Simulation summary

formula & symmetry & system & theory & ionization potential [eV] \\
\hline
Mg2Si2As3P & C2 & (30-1) surface, ending in As over Mg2Si2AsP, from the bulk band edges & DFT-HSE06 & 5.72 \\
Ba8Bi4OF2(101) slab & I4/mmm & BaO termination above Ba, from the bulk band edges & DFT-HSE06 & 2.38 \\
ordered Hf0.5Ti0.5O2(110) slab & Cmmm & O termination above Ti, from the bulk band edges & DFT-HSE06 & 8.53 \\
Cu(O2)F3(001) slab & P2/m & O termination above O, from the bulk band edges & r²SCAN+rVV10 & 7.12 \\